{"formula": "(101)-oriented α-cristobalite SiO₂ with a single-silanol surface concentration of 4.9 × 10¹⁴ cm⁻²", "case": "surface O atom (bonded to H and Si, and to Hf of the adsorbate; donating an H bond to N; level with the adsorbate-free surface's top heavy atom) beside the adsorbed product of the step O-Hf(C5H5)(NMe2)2* + O3 → O-Hf(NMe2)2(C5H5O3)* (earlier: HfCp(NMe2)3 binds at O-H and loses NMe2 as HNMe2), adsorption density 0.61 nm⁻²", "xc": "r2SCAN ΔSCF on r2SCAN+rVV10 geometries", "remark": "its lab check passed, but had no case like this; the product may have lower forms", "O 1s core-electron binding energy (CEBE) from the adsorbate-free substrate's vacuum level on a scale anchored to one measured line [eV]": 538.65, "oxygen 1s core-electron binding energy shift (ΔCEBE) from the same level in the substrate [eV]": 0.67, "initial-state part of BE(O 1s) − BE(substrate O 1s) [eV]": 0.76, "O 1s XPS shift due to final-state effects, measured from the substrate's own peak [eV]": -0.09}